Computed values

## Au_6 cluster on the clean Ti-terminated TiN(111) surface, before reaction with the surface
RPBE results
remark: the same calculation in r2SCAN+rVV10 missed its lab check; a larger cell may hold a lower, longer shape; the slab's magnetism may be an artefact
energy of the heaped or upright form less the flat-lying form: 0.94 eV